Formula & Symmetry & Theory & Result \\
\hline
MnFe & P-6m2 & DFT-r2SCAN & elastic constant C13 172.6 GPa; elastic constant C33 621.9 GPa; elastic constant C44 174.7 GPa; Poisson's ratio (Hill average) 0.271; longitudinal speed of sound in a polycrystal 7.745 km/s; transverse speed of sound in a polycrystal 4.342 km/s \\
LaPtP & P-6m2, No. 187 & DFT-PBEsol & elastic constant C13 77.55 GPa; elastic constant C33 153.4 GPa; elastic constant C44 50.57 GPa; Drude plasma energy (mean over directions) 2.766 eV; Drude plasma energy (in the basal plane) 2.909 eV; Drude plasma energy (along c) 2.454 eV \\
HfZrO & P3m1, No. 156 & DFT-PBEsol & elastic constant C13 122.5 GPa; elastic constant C33 310.3 GPa; elastic constant C44 104.2 GPa; Poisson's ratio (Hill average) 0.270; longitudinal speed of sound in a polycrystal 5.529 km/s; transverse speed of sound in a polycrystal 3.106 km/s \\
CuGa3P2Se2 & P-4m2, No. 115 & SG4 & elastic constant C13 60.87 GPa; elastic constant C33 112.0 GPa; elastic constant C44 48.49 GPa; Poisson's ratio (Hill average) 0.290; longitudinal speed of sound in a polycrystal 5.103 km/s; transverse speed of sound in a polycrystal 2.776 km/s \\
ZnAlAsS & R3m, No. 160 & WC & elastic constant C13 40.26 GPa; elastic constant C33 133.9 GPa; elastic constant C44 29.63 GPa; Poisson's ratio (Hill average) 0.291; longitudinal speed of sound in a polycrystal 5.500 km/s; transverse speed of sound in a polycrystal 2.988 km/s \\
ZnIn2Se4 & P-42m, No. 111 & HISS & elastic constant C13 31.73 GPa; elastic constant C33 57.75 GPa; elastic constant C44 32.06 GPa; Poisson's ratio (Hill average) 0.265; longitudinal speed of sound in a polycrystal 3.672 km/s; transverse speed of sound in a polycrystal 2.076 km/s \\
Ti5Co & P4/mmm, No. 123 & DFT-PBEsol & elastic constant C13 109.3 GPa; elastic constant C33 152.8 GPa; elastic constant C44 67.79 GPa; largest spin moment on one atom 0.358 μB; Poisson's ratio (Hill average) 0.331; longitudinal speed of sound in a polycrystal 6.060 km/s \\
LaYCdZn & P4mm & DFT-PBEsol & elastic constant C13 49.22 GPa; elastic constant C33 72.82 GPa; elastic constant C44 34.24 GPa; Drude plasma energy (mean over directions) 3.145 eV; Drude plasma energy (in the basal plane) 2.903 eV; Drude plasma energy (along c) 3.581 eV \\
Ba2MgF6 & P-3m1, No. 164 & DFT-PBEsol & elastic constant C13 57.71 GPa; elastic constant C33 124.6 GPa; elastic constant C44 37.39 GPa; Poisson's ratio (Hill average) 0.295; longitudinal speed of sound in a polycrystal 4.838 km/s; transverse speed of sound in a polycrystal 2.610 km/s \\
InAsO4 & I41/amd & DFT-PBEsol & elastic constant C13 115.6 GPa; elastic constant C33 350.8 GPa; elastic constant C44 60.20 GPa; Poisson's ratio (Hill average) 0.326; longitudinal speed of sound in a polycrystal 6.114 km/s; transverse speed of sound in a polycrystal 3.109 km/s \\
Sr3Sc4O9 & R-3 & DFT-PBEsol & elastic constant C13 66.73 GPa; elastic constant C33 279.4 GPa; elastic constant C44 49.50 GPa; Poisson's ratio (Hill average) 0.292; longitudinal speed of sound in a polycrystal 7.067 km/s; transverse speed of sound in a polycrystal 3.831 km/s \\
LaZnIn2 & P4/mmm, No. 123 & DFT-PBEsol & elastic constant C13 40.20 GPa; elastic constant C33 105.9 GPa; elastic constant C44 44.36 GPa; Drude plasma energy (mean over directions) 4.482 eV; Drude plasma energy (in the basal plane) 4.595 eV; Drude plasma energy (along c) 4.248 eV \\
W2IrRu & P4/mmm, No. 123 & HSEsol & elastic constant C13 272.2 GPa; elastic constant C33 594.9 GPa; elastic constant C44 219.1 GPa; Poisson's ratio (Hill average) 0.288; longitudinal speed of sound in a polycrystal 5.709 km/s; transverse speed of sound in a polycrystal 3.114 km/s \\
Ir2CdAl & P4/mmm & HSE03 & elastic constant C13 158.1 GPa; elastic constant C33 267.0 GPa; elastic constant C44 119.2 GPa; Poisson's ratio (Hill average) 0.293; longitudinal speed of sound in a polycrystal 4.782 km/s; transverse speed of sound in a polycrystal 2.586 km/s \\
BaPt2Cd & R-3m, No. 166 & DFT-HSE06 & elastic constant C13 15.57 GPa; elastic constant C33 89.53 GPa; elastic constant C44 10.68 GPa; Poisson's ratio (Hill average) 0.310; longitudinal speed of sound in a polycrystal 3.003 km/s; transverse speed of sound in a polycrystal 1.576 km/s \\
BaMgAg2 & R-3m, No. 166 & DFT-PBEsol & elastic constant C13 18.71 GPa; elastic constant C33 48.71 GPa; elastic constant C44 13.41 GPa; Drude plasma energy (mean over directions) 4.863 eV; Drude plasma energy (in the basal plane) 5.450 eV; Drude plasma energy (along c) 3.398 eV \\
Ba2SrO3 & P-3m1, No. 164 & DFT (LDA) & elastic constant C13 64.83 GPa; elastic constant C33 148.9 GPa; elastic constant C44 52.73 GPa; Poisson's ratio (Hill average) 0.283; longitudinal speed of sound in a polycrystal 5.033 km/s; transverse speed of sound in a polycrystal 2.768 km/s \\
Sc2In2YN5 & R3m, No. 160 & DFT-PBEsol & elastic constant C13 98.93 GPa; elastic constant C33 349.7 GPa; elastic constant C44 87.51 GPa; Poisson's ratio (Hill average) 0.261; longitudinal speed of sound in a polycrystal 7.171 km/s; transverse speed of sound in a polycrystal 4.076 km/s \\
Mg2BiSbO6 & R-3, No. 148 & DFT-PBEsol & elastic constant C13 89.75 GPa; elastic constant C33 243.1 GPa; elastic constant C44 74.90 GPa; Poisson's ratio (Hill average) 0.275; longitudinal speed of sound in a polycrystal 6.339 km/s; transverse speed of sound in a polycrystal 3.534 km/s \\
V2Ga & I4/mmm & DFT-HSE06 & elastic constant C13 109.7 GPa; elastic constant C33 265.0 GPa; elastic constant C44 120.3 GPa; Poisson's ratio (Hill average) 0.252; longitudinal speed of sound in a polycrystal 6.697 km/s; transverse speed of sound in a polycrystal 3.854 km/s \\
RbMg4P2As & P4/mmm, No. 123 & DFT (LDA) & elastic constant C13 11.54 GPa; elastic constant C33 46.68 GPa; elastic constant C44 5.86 GPa; Poisson's ratio (Hill average) 0.280 \\
BaCaOTe & P63mc & DFT-PBEsol & elastic constant C13 32.64 GPa; elastic constant C33 60.28 GPa; elastic constant C44 22.91 GPa; Poisson's ratio (Hill average) 0.329; longitudinal speed of sound in a polycrystal 3.700 km/s; transverse speed of sound in a polycrystal 1.869 km/s \\
AuCuCoSn & P3m1, No. 156 & HSEsol & elastic constant C13 84.26 GPa; elastic constant C33 181.0 GPa; elastic constant C44 39.51 GPa; Poisson's ratio (Hill average) 0.409; longitudinal speed of sound in a polycrystal 3.622 km/s; transverse speed of sound in a polycrystal 1.418 km/s \\
CaZn2Al & R-3m, No. 166 & DFT-PBEsol & elastic constant C13 28.43 GPa; elastic constant C33 59.03 GPa; elastic constant C44 25.27 GPa; Drude plasma energy (mean over directions) 5.896 eV; Drude plasma energy (in the basal plane) 6.368 eV; Drude plasma energy (along c) 4.814 eV \\
LiCd2AlSe4 & I-42m, No. 121 & DFT-PBEsol & elastic constant C13 38.56 GPa; elastic constant C33 54.73 GPa; elastic constant C44 24.11 GPa; Poisson's ratio (Hill average) 0.337; longitudinal speed of sound in a polycrystal 3.740 km/s; transverse speed of sound in a polycrystal 1.854 km/s \\
HfTiN2S & I4mm & AM05 & elastic constant C13 100.9 GPa; elastic constant C33 232.7 GPa; elastic constant C44 1.07 GPa; Poisson's ratio (Hill average) 0.424 \\
ordered Hf0.5Zr0.5As0.5P0.5 & R3m, No. 160 & DFT-PBEsol & elastic constant C13 106.2 GPa; elastic constant C33 244.3 GPa; elastic constant C44 123.7 GPa; Poisson's ratio (Hill average) 0.251; longitudinal speed of sound in a polycrystal 5.502 km/s; transverse speed of sound in a polycrystal 3.171 km/s \\
K4Na2PBi & P-6m2, No. 187 & HISS & elastic constant C13 7.24 GPa; elastic constant C33 29.48 GPa; elastic constant C44 8.91 GPa; Poisson's ratio (Hill average) 0.246; longitudinal speed of sound in a polycrystal 3.352 km/s; transverse speed of sound in a polycrystal 1.945 km/s \\
BeCd2ZnSe4 & R3m, No. 160 & DFT-PBEsol & elastic constant C13 40.63 GPa; elastic constant C33 118.6 GPa; elastic constant C44 17.44 GPa; Poisson's ratio (Hill average) 0.341; longitudinal speed of sound in a polycrystal 3.990 km/s; transverse speed of sound in a polycrystal 1.959 km/s \\
LiCdPSe4 & I-4, No. 82 & optB88-vdW & elastic constant C13 21.46 GPa; elastic constant C33 31.94 GPa; elastic constant C44 13.44 GPa; Poisson's ratio (Hill average) 0.327; longitudinal speed of sound in a polycrystal 2.998 km/s; transverse speed of sound in a polycrystal 1.522 km/s \\
LaYCu2O2Te2 & P4mm, No. 99 & DFT-HSE06 & elastic constant C13 48.93 GPa; elastic constant C33 93.85 GPa; elastic constant C44 18.79 GPa; Poisson's ratio (Hill average) 0.320 \\
GaPSe4 & P-42c & rVV10 & elastic constant C13 11.22 GPa; elastic constant C33 23.53 GPa; elastic constant C44 9.74 GPa; Poisson's ratio (Hill average) 0.313 \\